We ran rev-vdW-DF2 on the reaction Ru(C6H6)* + O* → Ru(cyclo[CCHCHCHCHCH])* + OH* on Ru(10-15) (remark: this method missed its lab check) and found that its Ea relative to separately adsorbed reactants is 1.78 eV.

When MoO(OH)Cl2* + H* -> MoOCl2* + H2O* on Mo (111) is calculated with RPBE//rev-vdW-DF2 (remark: the saddle is only one stage's, and another may be higher; DFT didn't follow the whole path), the Ea relative to separately adsorbed reactants is 1.67 eV.